Calculated properties

Compound	System	Theory	Remark	Result
aminated monoclinic HfO2(001), with 3.8 bridging NH2 and 3.8 bridging OH per nm²	reaction N-H* + HfCl4 → N-HfCl3* + HCl at a full inhibitor layer of aniline (bound by aniline + NH2* → C6H6N* + NH3; 3.8 per nm²), less one molecule per cell,, 1.06 nm² cell	rev-vdW-DF2//r2SCAN+rVV10	not checked against measurements; the slab has a lower form	transition-state energy (relative to the separated reactants) -0.12 eV; activation barrier (from the adsorbed state) 1.36 eV; shift of the transition-state energy by the inhibitor (inhibited less uninhibited surface, each at its best site) 0.38 eV; reaction energy (from the separated reactants to the adsorbed products) -0.55 eV; reaction energy (from the separated reactants to the separated products) -0.27 eV
W(110) surface covered by half a monolayer of oxygen on triply coordinated sites in a (2×1) pattern	reaction Ru(EtCp)2 → C14H17Ru* + H* (by C-H scission, on the surface's metal atoms; Ru(EtCp)2 = bis(ethylcyclopentadienyl)ruthenium) at a full inhibitor layer of aniline (bound by aniline → C6H6N* + ½ H2; 3.5 per nm²), lateral cell area 1.70 nm², under 10 Pa of gas	transition-state theory on optB88-vdW//r2SCAN+rVV10	not checked against measurements; an unconfirmed saddle; assumes that the H is carried off; the inhibitors move aside, over an unknown barrier; with estimated vibrations	log10 of the net rate per site in s⁻¹, ignoring competing reactions (150 °C) -22.2; log10 of the net rate per site in s⁻¹, ignoring competing reactions (250 °C) -18.1; log10 of the net rate per site in s⁻¹, ignoring competing reactions (350 °C) -15.4